Computed values

[PBEsol + Boltzmann transport with a constant relaxation time] digenite (Cu9S5), r2SCAN structure (remark: the same calculation in r2SCAN missed its lab check on Hall coefficients for a constant mean free path; so anisotropic that a polycrystal's value can lie far from the mean): ordinary weak-field Hall coefficient at 295 K (negative if electron-like) (field along a) = 5.44 ×10⁻¹⁰ m³/C, ordinary weak-field Hall coefficient at 295 K (negative if electron-like) (field along c) = 10.7 ×10⁻¹⁰ m³/C, ordinary weak-field Hall coefficient at 295 K (negative if electron-like) (averaged over directions) = 7.21 ×10⁻¹⁰ m³/C
[ωB97M-V//ωB97X-D3(BJ)] gaseous TaI4⁻, triplet, anion of: tantalum tetraiodide (remark: the singlet is spin-contaminated, so the true gap is probably about twice this): electronic energy of the singlet relative to the triplet = 0.29 eV
[transition-state theory on optB88-vdW//r2SCAN+rVV10] methyl-functionalized amorphous SiO2 (model of SiOCH) with 2.8 Si-CH3/nm² and 1.4 OH/nm², reaction [C2H3O2]* + Ta(NMe2)5 → NMe2* + [C2H3O2]Ta(NMe2)4 (Ta(NMe2)5 = pentakis(dimethylamido)tantalum) at a full inhibitor layer of acetic acid (bound by AcOH + OH* → C2H3O2* + H2O; 0.7 per nm²), 1.45 nm² cell, gas at 10 Pa (remark: not checked against measurements; one patch of a glass that a learned potential made; the slab may have a lower form; with estimated vibrations): log10 of the net rate per site in s⁻¹, ignoring competing reactions (150 °C) = -16.3, log10 of the net rate per site in s⁻¹, ignoring competing reactions (250 °C) = -13.6, log10 of the net rate per site in s⁻¹, ignoring competing reactions (350 °C) = -11.7
[DFT (LDA)] cation–anion codoped Pca2₁ Hf0.5Zr0.5O2 (Al on 12.5% of cation sites, F on 6.25% of anion sites), stress-free, one quasi-random Hf14Zr14Al4O60F4 cell, single domain, axis 1 the long one and 3 along the polarization as counted from fluorite (remark: not checked against measurements; a more distorted form of the stress-free polar phase is lower; uncertain, as one strain is very soft): piezoelectric constant d33 = -2.5 pm/V, piezoelectric constant d31 = -4.2 pm/V, piezoelectric constant d32 = -1.9 pm/V, piezoelectric constant d15 = -6.6 pm/V, piezoelectric constant d24 = 8.5 pm/V
[RPBE//rev-vdW-DF2] surface reaction CH2C(C)CC(CH)CH2_ads → CH2C(C)CC(CH)CH_ads + H_ads on single-crystal Ru(10-15) (remark: not checked against measurements): reaction energy (each species adsorbed separately) = 0.50 eV
[transition-state theory on rev-vdW-DF2//r2SCAN+rVV10] clean Si(001)-2×1 with one Sb atom at the nearest top-layer site of the same type, not bonded to the site, reaction AsH3(g) → AsH2* + H* (dissociative adsorption) at the two atoms of one dimer (bare Si and bare Si), 2.36 nm² cell (remark: r2SCAN+rVV10 missed its lab check on barriers): log10 of the rate constant of crossing the barrier in s⁻¹ (from the adsorbed state, 800 °C) = 10.5, log10 of the rate constant of crossing the barrier in s⁻¹ (from the adsorbed state, 1000 °C) = 10.9
[CCSD(T)//ωB97X-D3(BJ)] gaseous ReO2(NH2), name: amidodioxorhenium (remark: not checked against measurements): vertical ionization energy = 8.99 eV, adiabatic ionization energy = 8.95 eV, vertical electron affinity = 0.72 eV, adiabatic electron affinity = 1.52 eV, anion vertical detachment energy = 2.26 eV
[HISS] one N atom replacing one O atom in amorphous In-Ga oxide (In:Ga atomic ratio 3:1), at an O site originally bonded to Ga at 1.81 Å, Ga at 1.99 Å, In at 2.10 Å (remark: a learned potential made the glass; not checked against measurements, and a related check on crystals missed; a single hole may be bound too weakly; one site in one model; includes a lasting rearrangement of the glass): transition level below conduction band (0/-1) = 1.07 eV, transition level above valence band (0/-1) = 2.14 eV
[HSE06 on r2SCAN+rVV10 geometries] a free-standing (011) film of 8 cation layers cut from polar orthorhombic (Pca21) ZrO2, polar axis c, with 1 × (O replaced by NH) on each face per 38 Å² cell, faces named by its polarization as cut (remark: not checked against measurements; the film left that phase as it relaxed, and what it became depends on the search): excess energy per surface area (mean of both faces, relative to the crystal and free NH3 and H2O at 0 K) = 1.661 J/m², energy relative to the bulk monoclinic (P21/c) phase and free NH3 and H2O at 0 K = 553.0 meV per cation
[DFT-HSE06] monoclinic hafnium oxide, Se-for-O substitution (Se_O), on the O site with 3 Hf neighbours at a mean 2.08 Å, net spin 0 μB at charge +2 and 1 μB at charge +1 (remark: it has rearranged away from the named sites; one charge is never the lowest (negative U); such barriers missed their lab check, and real ones can be far lower): Marcus capture barrier (electron capture at charge +2) = 0.16 eV
[rev-vdW-DF2] Mo(CH2CHCHCH2)3(g) + 6 N2H4(g) → Mo(s) + 12 HCN(g) + 15 H2(g) (remark: this method missed its lab check, putting depositions too far uphill): electronic reaction energy = 13.23 eV, reaction free energy with each gas at 1 bar (200 °C) = -4.20 eV, reaction free energy with each gas at 1 bar (300 °C) = -7.01 eV, reaction free energy with each gas at 1 bar (400 °C) = -9.85 eV
[LAK on r2SCAN geometries] amorphous mixed oxide of indium, gallium and zinc in the atomic proportions 4:2:3, In atom (bonded to 6 O; 3.67 Å from the defect) at an O vacancy holding one H (charge -1; as H on metal; the missing O was bonded to 2 In and 1 Zn; nearest metals In at 1.7 Å, In at 2.1 Å, Zn at 2.1 Å, In at 3.4 Å and In at 3.5 Å) (remark: such values missed their lab check, which had only other elements; a learned potential made the glass; metals trap two of the electrons, and in HSE06 such forms are almost never as stable as charge +1; the sign means little, as η is near 1): quadrupole coupling C_Q of ¹¹⁵In = 89 MHz
[DFT-r2SCAN] amorphous oxide of In and Ga in the atomic ratio 1:1, O atom (bonded to 3 In and 1 Ga; 3.06 Å from the defect) at interstitial H (charge -1; as H on metal; nearest metals In at 1.8 Å, Ga at 2.1 Å, In at 2.3 Å, Ga at 3.3 Å and In at 3.4 Å) (remark: such values missed their lab check; a learned potential made the glass; usually not the lowest form at this charge; the sign means little, as η is near 1): quadrupole coupling C_Q of ¹⁷O = 1.70 MHz, field-gradient asymmetry η = 0.99
[DFT-r2SCAN] rhombohedral InGaZnO4 (R3m) with Nb substituting for 11.1% of the Ga (1.4×10²¹ dopants per cm³), crystal with Ga and Zn in separate layers, periodic array of neutral dopants, at the undoped r2SCAN lattice, site symmetry m, no spin-orbit coupling (remark: not checked against measurements; another form is close in energy, and other methods may prefer it): band velocity relative to the undoped band's (corrected for the array's band folding, at the Fermi surface) = 0.95, spectral weight kept by the unfolded band (at the Fermi surface) = 93 %, share of the band on Nb (at the Fermi surface) = 3.3 %, share of the band on the replaced atom before doping (at the Fermi surface) = 1.8 %
[HISS] three-N-backed Al dangling-bond trap near Si3N4 on polar-face Al0.25Ga0.75N, 0.7 Å into the Al0.25Ga0.75N from interface 1, the metal face, (0001), of Al0.25Ga0.75N against Si3N4, total charge 0, reaction: Al• + H2 → Al-H + H (remark: one path at one site in one model; the H2 is bound to the site; the released atom ends up bonded, not free; not checked against measurements): energy of the initial state relative to the neutral dangling bond alone and H2 in the gas = 0.55 eV, energy of the transition state relative to the neutral dangling bond alone and H2 in the gas = 1.05 eV, energy of the final state relative to the neutral dangling bond alone and H2 in the gas = -0.33 eV, reaction energy from separated reactants to separated products = 0.79 eV
[PBEsol + Boltzmann transport with a constant mean free path] AlB2-type MgB2 (space group P6/mmm), r2SCAN structure (remark: the same calculation in r2SCAN missed its lab check): apparent carrier density from the size of the mean Hall coefficient at 295 K = 6.86 ×10²² cm⁻³, Hall mobility at 295 K per nm of mean free path = 1.01 cm²/(V s)